First-principles data

Calculations on a randomly substituted solid solution of InxSb1−xP (x = 0.945) [F-43m] with HSE06 yield a calculated bandgap energy of 0.71 eV.
Calculations on a randomly substituted solid solution of HgxMg1−xS (x = 0.891) [F-43m] with HSE06 yield a calculated bandgap energy of 0.75 eV.
With HSE06, we obtain for a random alloy of Lu0.875Y0.125VO3 [Pnma] a calculated bandgap energy of 2.46 eV.
Calculations on a random alloy of ZnGe0.25Si0.75As2 [I-42d] with HSE06 yield a calculated bandgap energy of 1.76 eV.
With HSE06, we obtain for a random alloy of Ca2Ru1.5Sb0.5O7 [Fd-3m] a calculated bandgap energy of 0.88 eV.
Calculations on a randomly substituted solid solution of Gd2Si0.75Ge0.25O5 [P2_1/c] with HSE06 yield a calculated bandgap energy of 6.21 eV.
With HSE06, we obtain for a randomly substituted solid solution of BaxPb1−xTiO3 (x = 0.381) [P4mm] a calculated bandgap energy of 3.29 eV.
With r2SCAN+rVV10, we obtain for CaAu2F12 [P-4m2] a calculated bandgap energy of 2.18 eV.
With HSE06, we obtain for a randomly substituted solid solution of InxGa1−xSe (x = 0.104) [P-6m2] a calculated bandgap energy of 1.75 eV.
Calculations on a randomly substituted solid solution of CdGexSi1−xP2 (x = 0.875) [I-42d] with HSE06 yield a calculated bandgap energy of 1.79 eV.
With HSE06, we obtain for a random alloy of Ba0.108Sr0.892O [Fm-3m] a calculated bandgap energy of 4.53 eV.
With HSE06, we obtain for a randomly substituted solid solution of AgxCu1−xInSe2 (x = 0.875) [I-42d] a calculated bandgap energy of 0.89 eV.
Calculations on a randomly substituted solid solution of ZrxMn1−xO2 (x = 0.625) [P2_1/c] with HSE06 yield a calculated bandgap energy of 2.67 eV.
Calculations on a randomly substituted solid solution of (AlxY1−x)2O3 (x = 0.625) [R-3c] with HSE06 (remark: The cell didn't keep the structure that is given, since its atoms moved up to 1.3 Å from their sites, so its values are those of a distorted form) yield a calculated bandgap energy of 5.78 eV. In the lab, undoped Al1.25Y0.75O3 (garnet, Ia-3d) shows an optical gap of 6.2 eV (approximate, ultraviolet absorption).
With HSE06, we obtain for a randomly substituted solid solution of (BixCr1−x)2Te3 (x = 0.875) [R-3m] a calculated bandgap energy of 0.81 eV.
Calculations on a random alloy of Zn0.5Mg0.5GeAs2 [I-42d] with HSE06 yield a calculated bandgap energy of 1.22 eV.
Calculations on a randomly substituted solid solution of GdAlxSc1−xO3 (x = 0.125) [Pnma] with HSE06 yield a calculated bandgap energy of 6.20 eV.
With HSE06, we obtain for a randomly substituted solid solution of MgxZn1−xWO4 (x = 0.65) [P2/c] a calculated bandgap energy of 4.68 eV.
With HSE06, we obtain for a randomly substituted solid solution of Cu2Cd0.75Mg0.25SiSe4 [Pmn2_1] a calculated bandgap energy of 1.69 eV.
Calculations on MnSbTe4 [C2/m] with r2SCAN+rVV10 yield a calculated bandgap energy of 0.00 eV.
With HSE06, we obtain for a randomly substituted solid solution of Ge(Se1−xSx)2 (x = 0.625) [I-42d] a calculated bandgap energy of 2.84 eV.
With HSE06, we obtain for a randomly substituted solid solution of Ba2Sn0.389Zr0.611O4 [I4/mmm] a calculated bandgap energy of 4.97 eV.
Calculations on CdIn4Sb4S [R3m] with r2SCAN+rVV10 yield a calculated bandgap energy of 0.00 eV.
With HSE06, we obtain for a random alloy of CuGa0.625B0.375Se2 [I-42d] a calculated bandgap energy of 1.80 eV.